Simulation summary

Pb2BiNbO6 (space group Amm2), +1% axial strain in the [001] direction | DFT-PBE (remark: doubtful: the k-points may have missed a band edge, or a crossing of bands) | effective mass of electrons: 0.64 m0
Ca2GaPb (space group Amm2) | DFT-PBEsol | atomic volume: 28.3 Å^3/atom